Calculated properties

Au2Ag4InSn3 (Amm2) by DFT-LDA => DOS near E_F (about ±0.4 eV) 0.364 states/eV per atom
β-Ge₂Mo by DFT (PBEsol) => DOS near E_F (about ±0.4 eV) 0.256 states/eV per atom
Au₃PtY₄ (Pmm2), Zn_Au (site 1 of 3), 1 in 12 by r2SCAN+SOC => DOS near E_F (about ±0.4 eV) 0.629 states/eV per atom
MgCdGa7 (Imm2) by HSE06 hybrid DFT => DOS near E_F (about ±0.4 eV) 0.330 states/eV per atom, excess enthalpy over a mechanical mixture of I4/mmm MgCd₈ and I4/mmm MgGa₈ 11.34 meV/atom
AgCrF₂Te (P2/m), S_F, 1 in 12 by r2SCAN meta-GGA => DOS near E_F (about ±0.4 eV) 0.213 states/eV per atom, degree of spin polarisation around E_F 43.44 %, net μ_spin per cell 19.66 μB, maximum local spin moment 2.904 μB
Ba₂Ge₄IrPt₃ (P-4m2), Sr_Ba, 1 in 8 by r2SCAN meta-GGA => DOS near E_F (about ±0.4 eV) 0.531 states/eV per atom
MgMnP (P4/nmm), Ag substituting for Mg, 1 in 8 by r2SCAN+rVV10 => DOS near E_F (about ±0.4 eV) 0.367 states/eV per atom, degree of spin polarisation around E_F 23.23 %, net μ_spin per cell 18.26 μB, maximum local spin moment 2.513 μB
CuMgZr₄ (P4/mmm) by HSE06 hybrid DFT => DOS near E_F (about ±0.4 eV) 0.613 states/eV per atom
C15 TaCo2 (Fd-3m) by PBEsol+SOC => DOS near E_F (about ±0.4 eV) 1.490 states/eV per atom, maximum local spin moment 0.366 μB, maximum magnitude of the site-projected orbital moment 0.042 μB
Hf4Ir3Cu (Pmm2), Mn substituting for Cu, 1 in 4 by r2SCAN meta-GGA => DOS near E_F (about ±0.4 eV) 0.624 states/eV per atom
Ag₄Cu₃ (R-3m), V_Ag× (next to 12 Ag), 28-atom cell by DFT (PBEsol) => DOS near E_F (about ±0.4 eV) 0.277 states/eV per atom
In2AlSb3 (Cmc21), Zn substituting for Al, 1 in 4 by HSE06 hybrid DFT => DOS near E_F (about ±0.4 eV) 0.261 states/eV per atom
Co₂GaY₂ (P4/mbm), V_Co×, 30-atom cell by r2SCAN meta-GGA => DOS near E_F (about ±0.4 eV) 0.762 states/eV per atom, degree of spin polarisation around E_F -29.15 %, net μ_spin per cell 10.4 μB, maximum local spin moment 1.521 μB
FeNi₆Pd (P-6m2), V_Ni× (site 1 of 2), 24-atom cell by r2SCAN meta-GGA => DOS near E_F (about ±0.4 eV) 0.999 states/eV per atom, degree of spin polarisation around E_F -68.89 %, maximum local spin moment 3.194 μB
YPt2Ge2 (P4/nmm) by HSE06 hybrid DFT => DOS near E_F (about ±0.4 eV) 0.419 states/eV per atom
CGaTi₃ (Cmmm), Ti_Ga×, 30-atom cell by r2SCAN+D3(BJ) => DOS near E_F (about ±0.4 eV) 0.647 states/eV per atom
OSc₃ (P6₃22), Cᵢ×, 24-atom cell by r2SCAN meta-GGA => DOS near E_F (about ±0.4 eV) 1.030 states/eV per atom
CaPd4Au8 (C2/m), neutral Au vacancy (14-fold site), 26-atom cell by r2SCAN+rVV10 => DOS near E_F (about ±0.4 eV) 0.389 states/eV per atom
Cu₆PdPt (P4/mmm), V_Cu× (next to 8 Cu, 2 Pd and 2 Pt), 32-atom cell by DFT (PBEsol) => DOS near E_F (about ±0.4 eV) 0.455 states/eV per atom
Ga₂Pt₉Ta (P4/mmm), Si_Ga, 1 in 8 by r2SCAN meta-GGA => DOS near E_F (about ±0.4 eV) 0.382 states/eV per atom
CoPt₃Si₄Zr₂ (P-4m2), V_Si× (site 2 of 3), 40-atom cell by r2SCAN meta-GGA (remark: doubtful) => DOS near E_F (about ±0.4 eV) 0.357 states/eV per atom, degree of spin polarisation around E_F 8.01 %, net μ_spin per cell 1.418 μB, maximum local spin moment 0.824 μB
NbWMo2 (Fm-3m), neutral Mo-on-W antisite, 32-atom cell by DFT (PBEsol) => DOS near E_F (about ±0.4 eV) 0.500 states/eV per atom
Ag₅Ba₆Ga (C2/m), Zn_Ag (site 3 of 3), 1 in 10 by BEEF-vdW => DOS near E_F (about ±0.4 eV) 0.810 states/eV per atom
AsIn₃NSb (Imm2), Cd_In (site 1 of 3), 1 in 15 by r2SCAN meta-GGA => DOS near E_F (about ±0.4 eV) 0.134 states/eV per atom